Crystal; Symmetry; Functional; Result
ScIn2W2N4; R-3m; r²SCAN+rVV10; "calculated density 9.94 g/cm3; energy above the convex hull of competing phases 7 meV per atom; cohesion energy 5.89 eV atom⁻¹; total DOS at the Fermi energy 0.31 per eV per atom"
Dy3Ni13B2; P6/mmm; r2SCAN meta-GGA; "calculated density 9.43 g/cm3; energy above the convex hull of competing phases 3 meV per atom; total DOS at the Fermi energy 0.51 per eV per atom"
La2Ni3Ge5; Ibam; r2SCAN meta-GGA; "calculated density 7.69 g/cm3; energy above the convex hull of competing phases 10 meV per atom; cohesion energy 4.81 eV atom⁻¹; total DOS at the Fermi energy 0.35 per eV per atom"
Y2Sc2O4(OH)2Se; R-3m; vdW-DF-cx; "calculated density 4.55 g/cm3; energy above the convex hull of competing phases 69 meV per atom"
B2 MgTl; Pm-3m; r2SCAN meta-GGA; "calculated density 7.93 g/cm3; energy above the convex hull of competing phases 12 meV per atom; cohesion energy 1.93 eV atom⁻¹; total DOS at the Fermi energy 0.34 per eV per atom"
Ga2TaSbO8; Imm2; r2SCAN meta-GGA; "calculated density 7.27 g/cm3; energy above the convex hull of competing phases 17 meV per atom; cohesion energy 5.43 eV atom⁻¹"
Zr2NiSi4SbTe; P4mm; r2SCAN meta-GGA; "calculated density 5.92 g/cm3; energy above the convex hull of competing phases 11 meV per atom; cohesion energy 5.03 eV atom⁻¹; total DOS at the Fermi energy 0.20 per eV per atom"
Zn2In2GaAs3Te2; P1; r²SCAN+rVV10; "calculated density 5.62 g/cm3; cohesion energy 3.00 eV atom⁻¹"
Fe4Ir3Al; Pmmm; r2SCAN meta-GGA; "calculated density 13.08 g/cm3; energy above the convex hull of competing phases 14 meV per atom; cohesion energy 5.84 eV atom⁻¹; total DOS at the Fermi energy 0.22 per eV per atom"
MgGaAlTe4; I-4; r2SCAN meta-GGA; "calculated density 4.56 g/cm3; cohesion energy 3.12 eV atom⁻¹"
Ba32Y15AgO48F16; Cm; r2SCAN meta-GGA; "calculated density 5.53 g/cm3; energy above the convex hull of competing phases 7 meV per atom; cohesion energy 5.90 eV atom⁻¹"
LiAl7O2N6; P2/m; GGA-PBEsol; "calculated density 3.11 g/cm3; energy above the convex hull of competing phases 23 meV per atom"